First-principles data

a-InGaZnO4 (low density, 5.24 g/cc), O atom (bonded to 1 In, 1 Ga and 1 Zn; 2.82 Å from the defect) at an O vacancy holding two H (charge +2; as one H on metal and a hydroxyl; the missing O was bonded to 2 Ga and 1 Zn; nearest metals Ga at 1.8 Å, Zn at 2.0 Å, Ga at 2.7 Å, Zn at 3.1 Å and Zn at 3.6 Å)
functional: HSE06 on r2SCAN geometries
remark: such values missed their lab check; a learned potential made the glass
¹⁷O QCC (C_Q): 5.84 MHz